Simulation summary

When orthorhombic tungsten phosphide (+3% biaxial strain in the (001) plane) is calculated with DFT (LDA), the average DOS within approximately ±0.2 eV of the Fermi level is 0.485 states/eV per atom.
We ran DFT (r2SCAN) on ScZrW4 (F-43m) and found that its average DOS within approximately ±0.2 eV of the Fermi level is 0.663 states/eV per atom, its ħω_p (directional average) is 3.925 eV and its orientation-averaged ρλ product is 16.64 10⁻¹⁶ Ω m².
When PtAlSi (F-43m) (on the lattice of PtGaSi) is calculated with SG4, the average DOS within approximately ±0.2 eV of the Fermi level is 0.335 states/eV per atom and the Fermi velocity averaged over the Fermi surface is 9.182 10⁵ m/s.
When HfTaGaC (P-3m1) (+1% biaxial strain in the (11-20) plane, other dimensions held) is calculated with OFR2, the average DOS within approximately ±0.2 eV of the Fermi level is 0.290 states/eV per atom.
We ran HSEsol on SrMgZn2 (R3m) and found that its average DOS within approximately ±0.2 eV of the Fermi level is 0.463 states/eV per atom and its Fermi velocity averaged over the Fermi surface is 6.715 10⁵ m/s.
We ran r2SCAN+SOC on Y4CNS2 (P2/m) and found that its average DOS within approximately ±0.2 eV of the Fermi level is 0.212 states/eV per atom.
When ScHfRh2 (Fm-3m) is calculated with MS2, the average DOS within approximately ±0.2 eV of the Fermi level is 0.780 states/eV per atom and the Fermi velocity averaged over the Fermi surface is 4.597 10⁵ m/s.
We ran DFT (r2SCAN) on TaPdGe2 (P4/nmm) and found that its average DOS within approximately ±0.2 eV of the Fermi level is 0.511 states/eV per atom.
We ran OFR2 on Sn3Ge2Si3 (P3m1) (at 1 GPa) and found that its average DOS within approximately ±0.2 eV of the Fermi level is 0.162 states/eV per atom.
We ran MVS on FeNbF6 (Fm-3m) (-0.5% biaxial strain in the (001) plane) and found that its average DOS within approximately ±0.2 eV of the Fermi level is 0.600 states/eV per atom, its spin polarization P close to the Fermi level is -100 % and its largest on-site spin moment is 3.807 μB.
We ran DFT-PBEsol on Hf2CoN (Cmcm) (-1.6% uniaxial strain along [010]) and found that its average DOS within approximately ±0.2 eV of the Fermi level is 0.692 states/eV per atom, its ΔE vs. the undeformed cell is 2.902 meV atom⁻¹ and its applied uniaxial stress (σ > 0 for tension) is -4.170 GPa.
When ZnAl3 (Cmmm) is calculated with DFT-PBEsol, the average DOS within approximately ±0.2 eV of the Fermi level is 0.335 states/eV per atom, the Fermi velocity averaged over the Fermi surface is 12.09 10⁵ m/s, the Voigt–Reuss–Hill shear modulus is 31.90 GPa, the isotropic Young's modulus in the Voigt–Reuss–Hill (VRH) scheme is 84.82 GPa, the ħω_p (directional average) is 10.54 eV and the orientation-averaged ρλ product is 6.305 10⁻¹⁶ Ω m².
When Rh5Pb3 (Cmmm) is calculated with DFT-PBEsol, the average DOS within approximately ±0.2 eV of the Fermi level is 0.608 states/eV per atom, the Voigt–Reuss–Hill shear modulus is 61.01 GPa, the isotropic Young's modulus in the Voigt–Reuss–Hill (VRH) scheme is 163.7 GPa, the ν_VRH is 0.342, the aggregate compressional wave velocity VP is 4.255 km/s and the transverse wave speed cT in a polycrystalline solid is 2.087 km/s.
When Mg6CuZn (I4/mmm) is calculated with mBEEF, the average DOS within approximately ±0.2 eV of the Fermi level is 0.364 states/eV per atom.
We ran hybrid DFT (HSE06) on Pd2PtAu (P4/mmm) (on the lattice of Pd2CoAu) and found that its average DOS within approximately ±0.2 eV of the Fermi level is 0.890 states/eV per atom and its Fermi velocity averaged over the Fermi surface is 4.110 10⁵ m/s.
When MgYCu2 (Fm-3m) is calculated with HISS, the average DOS within approximately ±0.2 eV of the Fermi level is 0.685 states/eV per atom, the Fermi velocity averaged over the Fermi surface is 5.646 10⁵ m/s, the Voigt–Reuss–Hill shear modulus is 14.69 GPa, the isotropic Young's modulus in the Voigt–Reuss–Hill (VRH) scheme is 41.10 GPa, the C11 is 95.75 GPa and the C12 is 53.71 GPa.